TASK predicts that PbZrO₃ (lead zirconate) in Amm2 has a calculated smallest direct gap of 4.428 eV.

DFT (PBEsol) predicts that ordered Ge₀.₅Sn₀.₅O₂ in C2 (at 2.5 GPa) has a volume of 14.5 Å³ per atom.